Relaxed structures from a DFT study of interstitial B at the coincidence interface of Si-terminated NiSi2(111) with Ta-terminated WC-type TaN(0001)

They can include metastable forms and reference structures, such as a clean host or a free molecule. Learned potentials proposed many of the starting structures, and made any amorphous part.

A periodic cell (BN36Ni35Si70Ta48), relaxed in r2SCAN with the first 45 atoms held:
190
Lattice="9.52 3.2978 0 -7.616 6.5957 0 0 0 26.9676" pbc="T T T"
Si 3.81 4.396 0.139
N -1.902 5.495 21.661
N 4.791 1.666 21.769
N 1.925 2.19 21.811
N -0.964 2.732 21.757
N 6.663 3.867 21.811
N 0.955 4.912 21.769
N -4.764 6.065 21.757
N -7.614 6.595 21.839
N 5.684 6.611 21.769
N 2.842 7.132 21.811
N 0.023 7.69 21.757
N 3.81 4.396 21.869
Ta -2.245 3.911 23.131
Ta -0.358 5.991 23.131
Ta -3.103 6.585 23.131
Ta 6.404 2.234 23.228
Ta 0.64 3.231 23.228
Ta 4.386 7.724 23.228
Ta -1.256 1.156 23.312
Ta -5.983 7.106 23.312
Ta 1.533 8.225 23.312
Ta 3.572 2.708 23.351
Ta 5.392 5.034 23.351
Ta 2.467 5.447 23.351
Si -1.953 3.098 25.421
Si 5.538 3.337 25.393
Si 2.029 3.43 25.393
Si 3.864 6.422 25.393
Si -7.614 6.595 25.382
Si -3.953 6.738 25.421
Si 0.2 6.65 25.421
Ni -1.902 5.495 25.767
Ni 0.037 2.178 26.053
Ni -5.744 5.476 26.053
Ni 0.002 8.833 26.053
Ni 3.757 2.24 26.371
Ni 5.704 5.428 26.371
Ni 1.97 5.52 26.371
Si -3.798 4.416 26.811
Si -0.019 4.393 26.811
Si -1.889 7.677 26.811
Si 1.878 1.098 26.934
Si 7.633 4.372 26.934
Si 1.92 7.719 26.934
Si -1.935 5.517 1.296
Si -0.036 2.223 1.437
Si -5.75 5.526 1.438
Si -0.031 8.819 1.434
Si 3.757 2.241 1.629
Si 1.884 5.523 1.624
Si 5.654 5.51 1.625
Ni -0.083 4.414 2.238
Ni -3.846 4.473 2.235
Ni -1.903 7.692 2.22
Ni 1.822 1.107 2.309
Ni 7.603 4.414 2.291
Ni 1.861 7.77 2.298
Ni 3.759 4.425 2.449
Si -1.97 3.337 3.043
Si 5.689 3.305 3.05
Si -3.838 6.65 3.035
Si 1.824 3.325 3.075
Si 9.458 3.339 3.114
Si -0.036 6.618 3.051
Si 3.763 6.657 3.063
Si 1.795 1.15 4.633
Si -3.892 4.492 4.587
Si -0.107 4.452 4.593
Si 7.532 4.465 4.613
Si -1.953 7.732 4.569
Si 1.815 7.783 4.626
Si 3.711 4.453 4.697
Ni 5.634 3.331 5.356
Ni -2.025 3.374 5.38
Ni 1.79 3.352 5.399
Ni -0.061 6.648 5.389
Ni -3.873 6.7 5.365
Ni 3.717 6.672 5.378
Ni 9.393 3.383 5.457
Si 5.609 5.542 6.138
Si -5.788 5.583 6.097
Si -0.125 2.3 6.192
Si 3.714 2.282 6.187
Si -1.991 5.578 6.182
Si 1.813 5.553 6.2
Si -0.122 8.844 6.202
Si -2.043 3.422 7.735
Si 1.756 3.401 7.74
Si 5.563 3.351 7.698
Si -3.908 6.7 7.717
Si -0.14 6.682 7.749
Si 3.681 6.682 7.711
Si 9.346 3.418 7.762
Ni -5.842 5.593 8.345
Ni 5.558 5.546 8.426
Ni 3.676 2.305 8.516
Ni -0.138 2.362 8.504
Ni -2.031 5.608 8.478
Ni 1.774 5.569 8.537
Ni -0.21 8.897 8.525
Si 1.759 1.172 9.17
Si 1.748 7.816 9.151
Si -3.938 4.515 9.255
Si 3.626 4.461 9.345
Si 7.503 4.537 9.264
Si -0.213 4.563 9.503
Si -2.084 7.717 9.505
Si -5.947 5.583 10.639
Si 5.463 5.555 10.661
Si -0.266 8.978 10.848
Si 3.654 2.276 10.878
Si -0.105 2.42 10.863
Si 1.708 5.61 10.904
Ni 1.714 1.146 11.396
Ni 1.664 7.895 11.372
Ni -4.214 4.413 11.49
Ni 7.596 4.578 11.538
Ni 3.631 4.487 11.718
Ni -0.039 4.508 11.957
Ni -2.175 7.907 11.954
Si -0.081 0.07 12.338
Si 1.868 3.216 12.395
Si -2.174 5.347 12.396
Si -4.298 6.563 12.382
Si 3.369 6.803 12.392
Si -0.079 7.013 12.382
Si 5.685 3.59 12.485
Si -3.138 2.85 12.698
B -1.071 2.87 12.828
Ta 1.624 0.563 14.44
Ta 1.638 8.175 14.403
Ta 3.548 2.761 14.517
Ta -4.976 4.4 14.504
Ta 8.243 4.386 14.492
Ta 0.604 3.283 14.588
Ta 2.57 5.427 14.552
Ta -0.269 5.968 14.614
Ta -3.099 6.625 14.603
Ta -1.236 8.745 14.567
Ta -2.179 3.863 14.691
Ta 5.376 4.909 14.658
N 1.92 9.877 15.918
N 1.938 2.192 15.978
N -0.938 2.702 16.05
N 6.675 3.818 16.03
N -4.742 6.053 15.982
N 2.902 7.119 15.951
N 0.05 7.664 15.996
N -2.825 8.254 16.039
N -3.785 3.29 16.064
N 3.796 4.365 16.053
N 0.988 4.926 16.056
N -1.88 5.495 16.085
Ta -5.067 4.392 17.44
Ta 8.27 4.37 17.445
Ta -6.016 7.134 17.416
Ta 1.614 8.234 17.411
Ta 3.502 2.735 17.461
Ta 0.654 3.277 17.463
Ta -2.208 3.832 17.492
Ta 5.407 4.932 17.489
Ta 2.558 5.486 17.464
Ta -0.288 6.037 17.466
Ta -3.162 6.594 17.46
Ta -1.244 8.783 17.457
N 4.773 1.653 18.9
N 1.921 2.182 18.902
N -0.935 2.722 18.903
N 6.68 3.841 18.914
N 3.817 4.387 18.925
N 0.977 4.932 18.905
N -1.891 5.494 18.89
N -4.762 6.043 18.885
N -7.6 6.583 18.889
N 5.707 6.586 18.908
N 2.863 7.139 18.896
N 0.028 7.695 18.89
Ta 6.363 2.204 20.35
Ta -2.221 3.834 20.321
Ta -0.297 6.04 20.317
Ta -3.171 6.602 20.314
Ta 4.434 7.693 20.345
Ta 3.502 2.748 20.381
Ta 0.649 3.279 20.351
Ta 8.258 4.386 20.365
Ta 5.394 4.943 20.387
Ta 2.549 5.485 20.381
Ta -6.025 7.143 20.357
Ta 1.6 8.24 20.356

A periodic cell (BN36Ni35Si70Ta48), relaxed in r2SCAN with the first 45 atoms held:
190
Lattice="9.52 3.2978 0 -7.616 6.5957 0 0 0 26.9676" pbc="T T T"
Si 3.81 4.396 0.139
N -1.902 5.495 21.661
N 4.791 1.666 21.769
N 1.925 2.19 21.811
N -0.964 2.732 21.757
N 6.663 3.867 21.811
N 0.955 4.912 21.769
N -4.764 6.065 21.757
N -7.614 6.595 21.839
N 5.684 6.611 21.769
N 2.842 7.132 21.811
N 0.023 7.69 21.757
N 3.81 4.396 21.869
Ta -2.245 3.911 23.131
Ta -0.358 5.991 23.131
Ta -3.103 6.585 23.131
Ta 6.404 2.234 23.228
Ta 0.64 3.231 23.228
Ta 4.386 7.724 23.228
Ta -1.256 1.156 23.312
Ta -5.983 7.106 23.312
Ta 1.533 8.225 23.312
Ta 3.572 2.708 23.351
Ta 5.392 5.034 23.351
Ta 2.467 5.447 23.351
Si -1.953 3.098 25.421
Si 5.538 3.337 25.393
Si 2.029 3.43 25.393
Si 3.864 6.422 25.393
Si -7.614 6.595 25.382
Si -3.953 6.738 25.421
Si 0.2 6.65 25.421
Ni -1.902 5.495 25.767
Ni 0.037 2.178 26.053
Ni -5.744 5.476 26.053
Ni 0.002 8.833 26.053
Ni 3.757 2.24 26.371
Ni 5.704 5.428 26.371
Ni 1.97 5.52 26.371
Si -3.798 4.416 26.811
Si -0.019 4.393 26.811
Si -1.889 7.677 26.811
Si 1.878 1.098 26.934
Si 7.633 4.372 26.934
Si 1.92 7.719 26.934
Si -1.928 5.513 1.298
Si -0.03 2.212 1.436
Si -5.741 5.518 1.437
Si -0.02 8.811 1.437
Si 3.77 2.236 1.629
Si 1.892 5.511 1.625
Si 5.664 5.505 1.625
Ni -0.078 4.396 2.238
Ni -3.837 4.469 2.237
Ni -1.892 7.689 2.229
Ni 1.833 1.099 2.302
Ni 7.61 4.404 2.292
Ni 1.875 7.754 2.297
Ni 3.773 4.42 2.449
Si -1.967 3.323 3.049
Si -3.828 6.645 3.039
Si -0.023 6.6 3.044
Si 1.839 3.316 3.069
Si 5.697 3.301 3.066
Si 9.472 3.324 3.099
Si 3.779 6.647 3.073
Si 1.818 1.135 4.625
Si -0.095 4.421 4.59
Si 7.545 4.445 4.617
Si -3.874 4.482 4.59
Si -1.93 7.721 4.579
Si 1.841 7.753 4.623
Si 3.74 4.442 4.7
Ni -2.026 3.347 5.392
Ni 1.818 3.338 5.385
Ni 5.651 3.325 5.383
Ni 9.418 3.351 5.427
Ni -0.035 6.608 5.375
Ni -3.855 6.694 5.371
Ni 3.751 6.655 5.398
Si -0.099 2.275 6.141
Si -5.766 5.567 6.099
Si 3.734 2.274 6.209
Si 1.849 5.533 6.203
Si 5.622 5.523 6.213
Si -1.975 5.556 6.168
Si -0.097 8.81 6.171
Si 1.812 3.387 7.728
Si 5.59 3.352 7.739
Si 9.377 3.377 7.723
Si -0.101 6.631 7.728
Si -3.882 6.684 7.723
Si 3.74 6.659 7.747
Si -2.043 3.392 7.753
Ni -5.814 5.581 8.346
Ni -0.103 2.33 8.412
Ni 1.833 5.541 8.538
Ni -2.011 5.583 8.455
Ni -0.17 8.83 8.469
Ni 3.71 2.3 8.552
Ni 5.586 5.536 8.559
Si 1.79 1.155 9.15
Si 1.785 7.786 9.146
Si 7.539 4.475 9.2
Si -3.902 4.497 9.305
Si -0.172 4.541 9.416
Si 3.708 4.471 9.458
Si -2.07 7.675 9.485
Si -5.933 5.585 10.639
Si -0.078 2.312 10.669
Si -0.245 8.839 10.784
Si 3.676 2.277 10.914
Si 1.778 5.562 10.894
Si 5.603 5.548 11.047
Ni 1.716 1.155 11.381
Ni 7.625 4.395 11.421
Ni 1.709 7.844 11.371
Ni -4.226 4.451 11.532
Ni -0.055 4.518 11.788
Ni 3.661 4.455 11.88
Ni -2.171 7.825 11.944
Si 1.807 3.217 12.4
Si 9.462 3.325 12.354
Si 5.711 3.461 12.405
Si -2.195 5.306 12.411
Si -4.293 6.608 12.384
Si 3.413 6.754 12.392
Si -0.044 6.965 12.367
Si -1.331 2.859 12.653
B -3.441 3.319 12.943
Ta 1.622 0.577 14.447
Ta 1.634 8.159 14.41
Ta 3.535 2.765 14.497
Ta 8.259 4.342 14.538
Ta -4.987 4.42 14.509
Ta 0.593 3.291 14.61
Ta 5.39 4.936 14.55
Ta 2.559 5.429 14.554
Ta -0.286 5.962 14.613
Ta -3.102 6.641 14.61
Ta -1.24 8.756 14.559
Ta -2.232 3.868 14.719
N 1.928 9.87 15.934
N 4.788 1.666 16.033
N 1.933 2.201 15.981
N 6.665 3.828 16.014
N 3.813 4.38 16.015
N -4.745 6.065 15.993
N 2.895 7.119 15.957
N 0.046 7.662 15.992
N -0.95 2.7 16.069
N 0.981 4.928 16.058
N -1.886 5.499 16.096
N 5.71 6.585 16.051
Ta -5.072 4.395 17.442
Ta -6.017 7.138 17.423
Ta 1.61 8.234 17.415
Ta 3.503 2.743 17.452
Ta 0.649 3.279 17.469
Ta -2.214 3.833 17.5
Ta 8.263 4.372 17.452
Ta 5.402 4.932 17.465
Ta 2.558 5.489 17.458
Ta -0.293 6.038 17.468
Ta -3.166 6.598 17.463
Ta -1.249 8.787 17.452
N 4.771 1.658 18.898
N 1.921 2.186 18.902
N -0.938 2.723 18.908
N 6.673 3.843 18.909
N 3.818 4.389 18.916
N 0.976 4.934 18.905
N -1.894 5.496 18.893
N -4.764 6.046 18.888
N -7.603 6.584 18.893
N 5.702 6.583 18.905
N 2.861 7.139 18.896
N 0.025 7.697 18.889
Ta 6.362 2.205 20.348
Ta -2.224 3.834 20.323
Ta -0.298 6.041 20.317
Ta -3.172 6.604 20.315
Ta 4.433 7.694 20.346
Ta 3.502 2.75 20.378
Ta 0.648 3.28 20.353
Ta 8.256 4.386 20.366
Ta 5.392 4.944 20.382
Ta 2.548 5.485 20.379
Ta -6.026 7.144 20.358
Ta 1.599 8.241 20.357

A periodic cell (BN36Ni35Si70Ta48), relaxed in r2SCAN with the first 45 atoms held:
190
Lattice="9.52 3.2978 0 -7.616 6.5957 0 0 0 26.9676" pbc="T T T"
Si 3.81 4.396 0.139
N -1.902 5.495 21.661
N 4.791 1.666 21.769
N 1.925 2.19 21.811
N -0.964 2.732 21.757
N 6.663 3.867 21.811
N 0.955 4.912 21.769
N -4.764 6.065 21.757
N -7.614 6.595 21.839
N 5.684 6.611 21.769
N 2.842 7.132 21.811
N 0.023 7.69 21.757
N 3.81 4.396 21.869
Ta -2.245 3.911 23.131
Ta -0.358 5.991 23.131
Ta -3.103 6.585 23.131
Ta 6.404 2.234 23.228
Ta 0.64 3.231 23.228
Ta 4.386 7.724 23.228
Ta -1.256 1.156 23.312
Ta -5.983 7.106 23.312
Ta 1.533 8.225 23.312
Ta 3.572 2.708 23.351
Ta 5.392 5.034 23.351
Ta 2.467 5.447 23.351
Si -1.953 3.098 25.421
Si 5.538 3.337 25.393
Si 2.029 3.43 25.393
Si 3.864 6.422 25.393
Si -7.614 6.595 25.382
Si -3.953 6.738 25.421
Si 0.2 6.65 25.421
Ni -1.902 5.495 25.767
Ni 0.037 2.178 26.053
Ni -5.744 5.476 26.053
Ni 0.002 8.833 26.053
Ni 3.757 2.24 26.371
Ni 5.704 5.428 26.371
Ni 1.97 5.52 26.371
Si -3.798 4.416 26.811
Si -0.019 4.393 26.811
Si -1.889 7.677 26.811
Si 1.878 1.098 26.934
Si 7.633 4.372 26.934
Si 1.92 7.719 26.934
Si -1.932 5.48 1.293
Si -0.03 2.174 1.433
Si -5.743 5.482 1.436
Si -0.023 8.774 1.434
Si 3.77 2.195 1.625
Si 1.888 5.467 1.622
Si 5.665 5.461 1.627
Ni -3.84 4.427 2.232
Ni -0.086 4.35 2.232
Ni -1.895 7.643 2.232
Ni 1.835 1.057 2.296
Ni 7.617 4.355 2.294
Ni 1.869 7.706 2.293
Ni 3.768 4.372 2.443
Si -1.975 3.27 3.047
Si -0.027 6.545 3.04
Si -3.834 6.592 3.042
Si 1.833 3.265 3.065
Si 5.694 3.252 3.059
Si 3.776 6.597 3.064
Si 1.864 9.864 3.098
Si 1.823 1.05 4.62
Si -0.113 4.327 4.583
Si 7.558 4.345 4.615
Si -3.883 4.394 4.581
Si -1.937 7.632 4.58
Si 1.836 7.654 4.615
Si 3.731 4.347 4.691
Ni -2.046 3.238 5.386
Ni 5.649 3.236 5.371
Ni 1.801 3.25 5.38
Ni -0.045 6.502 5.375
Ni -3.862 6.6 5.378
Ni 3.74 6.557 5.381
Ni 1.832 9.837 5.429
Si -0.11 2.168 6.13
Si -5.753 5.447 6.134
Si -0.091 8.709 6.123
Si 3.723 2.179 6.191
Si -1.986 5.442 6.168
Si 1.844 5.434 6.202
Si 5.599 5.422 6.221
Si -2.065 3.239 7.74
Si 5.585 3.222 7.711
Si 1.775 3.253 7.721
Si -3.88 6.544 7.726
Si -0.114 6.482 7.729
Si 3.716 6.515 7.724
Si 1.799 9.814 7.715
Ni -0.133 2.159 8.402
Ni -5.768 5.395 8.409
Ni -0.157 8.694 8.388
Ni 3.695 2.186 8.524
Ni -2.017 5.418 8.461
Ni 1.812 5.408 8.548
Ni 5.531 5.393 8.584
Si 1.781 1.001 9.111
Si 7.506 4.324 9.145
Si 1.777 7.661 9.143
Si -3.83 4.323 9.436
Si -0.171 4.355 9.408
Si -2.051 7.544 9.391
Si 3.638 4.334 9.51
Si -0.183 8.741 10.648
Si -0.124 2.076 10.695
Si -5.774 5.32 10.711
Si 3.661 2.155 10.867
Si 1.718 5.506 10.899
Si 5.503 5.385 10.951
Ni 1.733 0.881 11.324
Ni 7.499 4.257 11.377
Ni 1.763 7.738 11.379
Ni -0.012 4.153 11.732
Ni -3.943 4.189 11.84
Ni -2.146 7.72 11.754
Ni 3.526 4.348 12.049
Si -1.9 2.922 12.323
Si 1.771 9.846 12.326
Si 5.622 3.319 12.416
Si -1.883 5.482 12.41
Si -4.245 6.401 12.384
Si 1.856 2.658 12.516
Si 3.479 6.672 12.453
Si -0.059 7.329 12.576
B 1.512 4.657 12.9
Ta 1.614 0.62 14.414
Ta 8.207 4.406 14.45
Ta 5.37 4.971 14.549
Ta 1.62 8.229 14.462
Ta 3.554 2.801 14.582
Ta 0.602 3.297 14.617
Ta -2.267 3.864 14.598
Ta -5.028 4.448 14.567
Ta -0.264 5.953 14.585
Ta -3.109 6.664 14.607
Ta -1.246 8.764 14.586
Ta 2.601 5.495 14.655
N 0.009 0.007 15.922
N 1.923 2.22 16
N -0.97 2.735 16.02
N -3.809 3.311 16.047
N 6.659 3.856 15.989
N -4.744 6.095 15.994
N 2.893 7.168 16.019
N 0.044 7.681 16.006
N 4.773 1.679 16.057
N 3.847 4.397 16.067
N 0.992 4.933 16.066
N -1.886 5.515 16.053
Ta 1.593 0.561 17.423
Ta -1.259 1.097 17.428
Ta 1.607 8.255 17.431
Ta 6.369 2.205 17.458
Ta 3.503 2.755 17.478
Ta 0.645 3.292 17.471
Ta -2.213 3.853 17.46
Ta -5.066 4.415 17.457
Ta 5.412 4.953 17.471
Ta 2.562 5.505 17.494
Ta -0.295 6.051 17.462
Ta -3.163 6.612 17.46
N 0.01 0.005 18.89
N 4.772 1.666 18.906
N 1.917 2.195 18.908
N -0.944 2.736 18.894
N -3.809 3.3 18.902
N 6.678 3.856 18.904
N 3.822 4.4 18.931
N 0.97 4.943 18.909
N -1.894 5.501 18.882
N -4.763 6.06 18.89
N 2.863 7.154 18.911
N 0.023 7.706 18.892
Ta 6.363 2.212 20.35
Ta -2.222 3.841 20.315
Ta -5.085 4.403 20.35
Ta -0.3 6.046 20.316
Ta -3.171 6.609 20.315
Ta 1.589 0.555 20.36
Ta -1.265 1.096 20.361
Ta 3.502 2.756 20.386
Ta 0.646 3.285 20.353
Ta 5.395 4.95 20.384
Ta 2.548 5.491 20.389
Ta 1.598 8.248 20.362

A periodic cell (BN36Ni35Si70Ta48), relaxed in r2SCAN with the first 45 atoms held:
190
Lattice="9.52 3.2978 0 -7.616 6.5957 0 0 0 26.9676" pbc="T T T"
Si 3.81 4.396 0.139
N -1.902 5.495 21.661
N 4.791 1.666 21.769
N 1.925 2.19 21.811
N -0.964 2.732 21.757
N 6.663 3.867 21.811
N 0.955 4.912 21.769
N -4.764 6.065 21.757
N -7.614 6.595 21.839
N 5.684 6.611 21.769
N 2.842 7.132 21.811
N 0.023 7.69 21.757
N 3.81 4.396 21.869
Ta -2.245 3.911 23.131
Ta -0.358 5.991 23.131
Ta -3.103 6.585 23.131
Ta 6.404 2.234 23.228
Ta 0.64 3.231 23.228
Ta 4.386 7.724 23.228
Ta -1.256 1.156 23.312
Ta -5.983 7.106 23.312
Ta 1.533 8.225 23.312
Ta 3.572 2.708 23.351
Ta 5.392 5.034 23.351
Ta 2.467 5.447 23.351
Si -1.953 3.098 25.421
Si 5.538 3.337 25.393
Si 2.029 3.43 25.393
Si 3.864 6.422 25.393
Si -7.614 6.595 25.382
Si -3.953 6.738 25.421
Si 0.2 6.65 25.421
Ni -1.902 5.495 25.767
Ni 0.037 2.178 26.053
Ni -5.744 5.476 26.053
Ni 0.002 8.833 26.053
Ni 3.757 2.24 26.371
Ni 5.704 5.428 26.371
Ni 1.97 5.52 26.371
Si -3.798 4.416 26.811
Si -0.019 4.393 26.811
Si -1.889 7.677 26.811
Si 1.878 1.098 26.934
Si 7.633 4.372 26.934
Si 1.92 7.719 26.934
Si -1.886 5.491 1.296
Si 0.015 2.188 1.438
Si -5.694 5.494 1.437
Si 0.024 8.791 1.435
Si 3.823 2.21 1.625
Si 1.943 5.487 1.629
Si 5.718 5.476 1.627
Ni -3.778 4.44 2.236
Ni -0.024 4.368 2.235
Ni -1.838 7.66 2.227
Ni 1.892 1.072 2.3
Ni 7.67 4.372 2.301
Ni 1.925 7.732 2.301
Ni 3.83 4.388 2.448
Si -3.766 6.611 3.043
Si 0.038 6.566 3.045
Si -1.899 3.291 3.053
Si 1.899 3.281 3.071
Si 5.758 3.268 3.066
Si -7.592 6.593 3.114
Si 3.842 6.618 3.062
Si 1.937 1.084 4.625
Si -3.762 4.423 4.588
Si 0.012 4.366 4.587
Si 7.667 4.383 4.629
Si -1.823 7.666 4.579
Si 1.944 7.705 4.626
Si 3.851 4.384 4.698
Ni -1.898 3.281 5.395
Ni 1.931 3.283 5.39
Ni 5.765 3.265 5.383
Ni 0.075 6.546 5.377
Ni -3.734 6.63 5.375
Ni 3.858 6.603 5.375
Ni -7.575 6.596 5.456
Si -5.627 5.498 6.129
Si 0.033 2.219 6.183
Si 3.852 2.206 6.206
Si -1.85 5.487 6.186
Si 1.971 5.476 6.197
Si 5.741 5.47 6.185
Si 0.034 8.748 6.155
Si -1.854 3.302 7.748
Si 1.961 3.309 7.735
Si 5.754 3.262 7.726
Si 0.056 6.546 7.731
Si -3.701 6.601 7.732
Si 3.888 6.576 7.712
Si -7.558 6.595 7.75
Ni -5.598 5.464 8.393
Ni 0.01 8.751 8.438
Ni 0.084 2.243 8.486
Ni 3.871 2.221 8.547
Ni -1.829 5.482 8.486
Ni 1.998 5.471 8.53
Ni 5.742 5.462 8.505
Si 1.945 7.701 9.146
Si 1.979 1.059 9.212
Si 7.702 4.389 9.162
Si -3.655 4.375 9.402
Si 3.867 4.41 9.413
Si 0.034 4.459 9.475
Si -1.875 7.603 9.463
Si -5.649 5.406 10.631
Si 0.005 8.812 10.741
Si 0.157 2.238 10.8
Si 3.901 2.261 10.877
Si 5.795 5.432 10.851
Si 1.984 5.514 10.893
Ni 7.788 4.383 11.38
Ni 1.957 7.783 11.371
Ni 1.96 0.986 11.473
Ni -3.719 4.185 11.739
Ni 3.873 4.444 11.811
Ni -1.883 7.858 11.83
Ni 0.22 4.433 11.883
Si -7.596 6.578 12.348
Si -1.576 3.028 12.4
Si -1.887 5.518 12.384
Si 3.68 6.662 12.429
Si 0.201 6.922 12.366
Si 2.073 3.06 12.489
Si 5.983 3.492 12.451
Si -4.565 5.99 12.655
B 3.641 1.326 12.766
Ta 8.179 4.394 14.422
Ta 1.606 8.182 14.438
Ta 1.569 0.593 14.474
Ta 2.532 5.422 14.544
Ta 3.521 2.771 14.592
Ta 0.565 3.3 14.565
Ta -2.315 3.87 14.618
Ta -5.067 4.427 14.617
Ta 5.332 4.967 14.572
Ta -0.31 5.973 14.603
Ta -3.131 6.677 14.591
Ta -1.23 8.753 14.578
N 0 0.002 15.917
N 1.897 2.22 15.998
N -1 2.732 16.001
N 6.637 3.842 15.985
N 0.954 4.926 16.047
N -4.768 6.082 16.024
N 2.849 7.121 15.993
N 0.032 7.678 16.005
N 4.761 1.663 16.052
N 3.804 4.425 16.054
N -1.914 5.501 16.062
N 5.692 6.585 16.074
Ta 1.574 0.557 17.432
Ta 8.243 4.389 17.42
Ta 1.589 8.246 17.424
Ta 6.352 2.201 17.455
Ta 3.484 2.755 17.474
Ta 0.625 3.289 17.453
Ta -2.232 3.841 17.465
Ta 5.389 4.944 17.473
Ta 2.533 5.498 17.466
Ta -0.315 6.044 17.46
Ta -3.18 6.603 17.465
Ta 4.431 7.702 17.466
N 4.761 1.663 18.902
N 1.902 2.195 18.906
N -0.956 2.731 18.89
N 9.516 3.298 18.889
N 6.666 3.852 18.904
N 3.804 4.398 18.925
N 0.957 4.937 18.901
N -1.906 5.497 18.885
N -4.776 6.055 18.895
N 5.696 6.59 18.909
N 2.845 7.145 18.905
N 0.011 7.702 18.89
Ta 6.356 2.21 20.348
Ta 0.639 3.284 20.348
Ta -2.229 3.838 20.316
Ta -0.306 6.044 20.314
Ta -3.178 6.607 20.316
Ta 1.582 0.553 20.361
Ta 3.495 2.754 20.383
Ta 8.249 4.391 20.358
Ta 5.386 4.947 20.384
Ta 2.54 5.489 20.382
Ta 4.427 7.697 20.351
Ta 1.591 8.246 20.359
